At the PBEsol level, a (110)-oriented surface of L10 AuPd (6.0 Å thick film) shows a surface energy per unit area of 1.63 J/m^2.
At the LDA level, a (10-10)-oriented surface of Al2InO6Sc [No. 164] (11.2 Å thick film) (remark: doubtful: it includes the strain energy of another functional's geometry) shows a surface energy per unit area of 1.34 J/m^2.
According to LDA, a (110)-oriented surface of GeTe4Zr [No. 36] (11.5 Å thick film) (remark: doubtful: it includes the strain energy of another functional's geometry) has a surface energy per unit area of 0.68 J/m^2.
According to PBEsol, a (100)-oriented surface of insoluble anhydrite (CaO4S) (10.5 Å thick film) has a surface energy per unit area of 0.28 J/m^2.
According to r2SCAN, a (10-10)-oriented surface of wurtzite GaN [No. 186] (8.3 Å thick film) (remark: doubtful: it includes the strain energy of another functional's geometry) has a surface energy per unit area of 2.02 J/m^2.
At the LDA level, a (0001)-oriented surface of AlCoW [No. 151] (10.7 Å thick film) shows a surface energy per unit area of 2.08 J/m^2.
According to MACE-MPA-0 (machine-learned potential), the (100) surface of orthorhombic ZnSiN2 [Pna21] (7.9 Å film) has a surface energy per unit area of 1.86 J/m^2.
At the PBE level, a (10-10)-oriented surface of w-BN [No. 186] (13.3 Å thick film) shows a surface energy per unit area of 1.95 J/m^2.
At the RPBE level, a (110)-oriented surface of ordered Ta0.5Nb0.5C [No. 123] (4.4 Å thick film) (remark: doubtful: it includes the strain energy of another functional's geometry) shows a surface energy per unit area of 1.46 J/m^2.
At the PBE level, a (010)-oriented surface of Al6TaTi [No. 12] (7.6 Å thick film) (remark: doubtful: it includes the strain energy of another functional's geometry) shows a surface energy per unit area of 1.99 J/m^2.
At the PBE level, the (010) surface of CaTi2O5 [Pmmn] (11.8 Å film) shows a surface energy per unit area of 0.63 J/m^2.
At the LDA level, a (001)-oriented surface of EuS [No. 225] (11.4 Å thick film) (remark: doubtful: it includes the strain energy of another functional's geometry) shows a surface energy per unit area of 0.70 J/m^2.
According to PBE+D3(BJ), a (001)-oriented surface of tetragonal CsO2 (17.9 Å thick film) (remark: doubtful: it includes the strain energy of another functional's geometry) has a surface energy per unit area of 0.18 J/m^2.
At the vdW-DF level, the (11-20) surface of 3R-CaSi2 [R-3m] (5.7 Å film) shows a surface energy per unit area of 1.06 J/m^2.
According to PBEsol, a (11-20)-oriented surface of Ge2Se3Sn [No. 156] (6.0 Å thick film) has a surface energy per unit area of 0.44 J/m^2.
At the PW91 level, a (010)-oriented surface of Cu2KO4Rb [No. 38] (9.4 Å thick film) (remark: doubtful: it includes the strain energy of another functional's geometry) shows a surface energy per unit area of 0.29 J/m^2.
At the PBE level, the (11-20) surface of CuPt-ordered Ga2PAs [R3m] (7.8 Å film) (remark: doubtful: it includes the strain energy of another functional's geometry) shows a surface energy per unit area of 0.61 J/m^2.
At the PET-OMat-S (machine-learned potential) level, the (010) surface of InGaAlAs3 [Cm] (4.1 Å film) shows a surface energy per unit area of 0.45 J/m^2.
According to vdW-DF-C09, a (11-20)-oriented surface of CMgPbSe [No. 160] (3.9 Å thick film) (remark: doubtful: it includes the strain energy of another functional's geometry) has a surface energy per unit area of 0.64 J/m^2.
According to MACE-MPA-0 (machine-learned potential), the (110) surface of ZrTiSi4 [F222] (8.5 Å film) has a surface energy per unit area of 1.98 J/m^2.
According to PBE, a (110)-oriented surface of NiW [No. 123] (7.5 Å thick film) (remark: doubtful: it includes the strain energy of another functional's geometry) has a surface energy per unit area of 2.73 J/m^2.
At the r2SCAN level, a (010)-oriented surface of AlInN5Sc3 [No. 44] (9.0 Å thick film) shows a surface energy per unit area of 1.14 J/m^2.
According to PBE, a (010)-oriented surface of AlGa2InP4 [No. 8] (5.9 Å thick film) has a surface energy per unit area of 0.67 J/m^2.
At the PBEsol level, a (11-20)-oriented surface of AlBP2 [No. 160] (8.8 Å thick film) shows a surface energy per unit area of 0.79 J/m^2.